Simulation summary

Calculations on Pb3Sc4O9 in R-3 (on the lattice of Ba3Sc4O9) with r²SCAN yield a calculated smallest direct gap of 2.837 eV.
Calculations on CdCoS2 in P-4m2 with r²SCAN+rVV10 (remark: not the ground state) yield a magnetic moment of 0.75 μB per atom.